Cs<sub>2</sub>PbSnI<sub>6</sub> (#83) by PBE+D3(BJ) (remark: doubtful: it includes the strain energy of another functional's geometry) => formation energy -1.27 eV/atom
Pb3Hg3STe5 (Pmmm) by SevenNet-0 (machine-learned potential) => formation energy -0.18 eV/atom
CaMn<sub>2</sub>PAs (#156) by DFT-PBEsol => formation energy -0.61 eV/atom
InGaAlSb<sub>3</sub> (#156) by revTPSS => formation energy -0.05 eV/atom
GeBiSbSe<sub>4</sub> (#119) by PET-OMAD-S (machine-learned potential) => formation energy -0.20 eV/atom
dinickel phosphide (#62) by DFT-PBEsol => formation energy -0.55 eV/atom [measured: Ni2P (P-62m): formation enthalpy -44 kcal/mol (298 K)]
CsGeBrI<sub>2</sub> (#8) by DFT-PBEsol => formation energy -1.09 eV/atom
HfMoO<sub>5</sub> (#6) by DFT-PBE => formation energy -2.53 eV/atom